Simulation summary

Within HSE06, Al3Co8Mg4Si (Pm-3m, cubic) (lattice fixed to that of Mg4Rh8Al3Si) is found to have a calculated band gap of 0.00 eV.
AlB2-type Ga2Ba was studied in r2SCAN, where its calculated band gap equals 0.00 eV.